Calculated properties

Q: What does r2SCAN give for Na3LiCe2O6 [C2/m]?
A: The cell volume per atom is 13.8 Å3/atom.

Q: What does r2SCAN give for tetragonal CuZr4Si [#124]?
A: The cell volume per atom is 19.3 Å3/atom.

Task: estimate the r2SCAN result for tetragonal GaRhSc2 [#123].
Answer: cell volume per atom 17.6 Å3/atom

Q: What does r2SCAN give for rhombohedral Zr2MgN [#160]?
A: The cell volume per atom is 18.2 Å3/atom.

Task: estimate the r2SCAN result for hexagonal GaCuPtMg3Y3 [#174].
Answer: cell volume per atom 21.8 Å3/atom

Task: estimate the r2SCAN+rVV10 result for triclinic C8H14CaCl2N6O4 [#2].
Answer: cell volume per atom 10.7 Å3/atom

Task: estimate the r2SCAN result for monoclinic SnRhLa4 [#11].
Answer: cell volume per atom 32.4 Å3/atom

Q: What does r2SCAN+U give for rhombohedral CoNaF6 [#166]?
A: The cell volume per atom is 11.9 Å3/atom.